- Cu2SiS2Se [Imm2]: DFT-PBEsol (remark: without LO-TO splitting) maximum zone-center phonon frequency (no LO-TO splitting) 532 1/cm
- MgV4AlC2 [P-6m2]: PET-OMat-S (machine-learned potential) (remark: without LO-TO splitting) maximum zone-center phonon frequency (no LO-TO splitting) 680 1/cm
- ordered In0.2Ga0.2Al0.6Sb [Imm2]: PET-OMat-S (machine-learned potential) (remark: without LO-TO splitting) maximum zone-center phonon frequency (no LO-TO splitting) 321 1/cm
- Sr6RhSb2 [P-62m]: PET-OMAD-S (machine-learned potential) (remark: without LO-TO splitting) maximum zone-center phonon frequency (no LO-TO splitting) 152 1/cm
- FeNi2 [Cmcm]: DFT-PBEsol (remark: without LO-TO splitting) maximum zone-center phonon frequency (no LO-TO splitting) 290 1/cm
- LaPd2Sn2 [C2/m]: vdW-DF-C09 (remark: without LO-TO splitting) maximum zone-center phonon frequency (no LO-TO splitting) 214 1/cm
- ScIn4N5 [Cm]: DFT-PBEsol (remark: without LO-TO splitting) maximum zone-center phonon frequency (no LO-TO splitting) 596 1/cm
- ordered SnAs0.8P0.2 [I4/mmm]: PET-MAD-S 1.6 (machine-learned potential) (remark: without LO-TO splitting) maximum zone-center phonon frequency (no LO-TO splitting) 217 1/cm
- Ir3Ga2Al [P4/mmm]: PET-MAD-S 1.6 (machine-learned potential) (remark: without LO-TO splitting) maximum zone-center phonon frequency (no LO-TO splitting) 377 1/cm
- YGaSe2 [R-3m]: PET-OMat-S (machine-learned potential) (remark: without LO-TO splitting) maximum zone-center phonon frequency (no LO-TO splitting) 196 1/cm
- CsMoTeO6 [P312]: PET-OMat-S (machine-learned potential) (remark: without LO-TO splitting) maximum zone-center phonon frequency (no LO-TO splitting) 636 1/cm
- NiSn6Bi [C2/m]: DFT-PBEsol (remark: without LO-TO splitting) maximum zone-center phonon frequency (no LO-TO splitting) 246 1/cm
- ordered AuBr0.5I0.5 [P42cm]: optB88-vdW (remark: without LO-TO splitting) maximum zone-center phonon frequency (no LO-TO splitting) 216 1/cm
- MgLa3Al2 [P-3m1]: PET-OMat-S (machine-learned potential) (remark: without LO-TO splitting) maximum zone-center phonon frequency (no LO-TO splitting) 222 1/cm
- Nb2WMo8 [C2/m]: DFT-PBEsol (remark: without LO-TO splitting) maximum zone-center phonon frequency (no LO-TO splitting) 265 1/cm
- Zn3STe2 [Imm2]: SevenNet-0+D3(BJ) (machine-learned potential) (remark: without LO-TO splitting) maximum zone-center phonon frequency (no LO-TO splitting) 249 1/cm
- SrPdMnGe2 [I-4m2]: DFT-PBEsol (remark: without LO-TO splitting) maximum zone-center phonon frequency (no LO-TO splitting) 233 1/cm
- SrCu3 [P63/mmc]: DFT-PBEsol (remark: without LO-TO splitting) maximum zone-center phonon frequency (no LO-TO splitting) 237 1/cm
- Cr4Fe [C2/m]: DFT-PBEsol (remark: without LO-TO splitting) maximum zone-center phonon frequency (no LO-TO splitting) 323 1/cm
- Pd2AuGa2 [P4/mbm]: PET-OMat-S (machine-learned potential) (remark: without LO-TO splitting) maximum zone-center phonon frequency (no LO-TO splitting) 230 1/cm
- Cu2HgGeSe2Te2 [Fmm2]: DFT-PBEsol (remark: without LO-TO splitting) maximum zone-center phonon frequency (no LO-TO splitting) 238 1/cm
- Mg5ZnGa6 [Immm]: DFT-PBEsol (remark: without LO-TO splitting) maximum zone-center phonon frequency (no LO-TO splitting) 265 1/cm
- Fe5Co2 [R-3m]: MACE-MPA-0 (machine-learned potential) (remark: without LO-TO splitting) maximum zone-center phonon frequency (no LO-TO splitting) 264 1/cm
- AgCu2 [P3112]: DFT-PBEsol (remark: without LO-TO splitting) maximum zone-center phonon frequency (no LO-TO splitting) 213 1/cm
- MgIrRhAl [F-43m]: DFT-PBEsol (remark: without LO-TO splitting) maximum zone-center phonon frequency (no LO-TO splitting) 358 1/cm
- Ba2AgCu [P21/m]: DFT-PBEsol (remark: without LO-TO splitting) maximum zone-center phonon frequency (no LO-TO splitting) 127 1/cm
- TiRu3Al2 [P-3m1]: DFT-PBEsol (remark: without LO-TO splitting) maximum zone-center phonon frequency (no LO-TO splitting) 352 1/cm
- Ca2BiS [R-3m]: PET-OMat-S (machine-learned potential) (remark: without LO-TO splitting) maximum zone-center phonon frequency (no LO-TO splitting) 235 1/cm
- TaW4Mo [P-3m1]: PET-OMAD-S (machine-learned potential) (remark: without LO-TO splitting) maximum zone-center phonon frequency (no LO-TO splitting) 235 1/cm
- Fe5Ni [C2/m]: MACE-MPA-0 (machine-learned potential) (remark: not the ground state; without LO-TO splitting) maximum zone-center phonon frequency (no LO-TO splitting) 198 1/cm
- Ga8Al3 [C2/m]: DFT-PBEsol (remark: without LO-TO splitting) maximum zone-center phonon frequency (no LO-TO splitting) 224 1/cm
- Y2Sc5N7 [C2/m]: PET-MAD-S 1.6 (machine-learned potential) (remark: without LO-TO splitting) maximum zone-center phonon frequency (no LO-TO splitting) 609 1/cm